DFT results

According to r2SCAN meta-GGA, Ca2Li2Br3Cl3 (No. 1) has a static dielectric constant of 8.5.
At the DFT (PBEsol) level, GaAlPN (No. 119) shows a density of states within about 0.4 eV of the Fermi level of 0.312 states/eV per atom and a highest zone-centre vibration of the computed cell of 488.7 cm⁻¹.
According to HSE06 hybrid DFT, In2La4CaSrN2 (No. 139) (+3.6% uniaxial deformation along [110]) has a volume of 27.4 Å³/atom.
According to r2SCAN meta-GGA, TiGaSi (Cmcm) (at 6 GPa) has a longest distance from Ga to its first shell of neighbours of 3.091 Å and a change in volume of -4.329 %.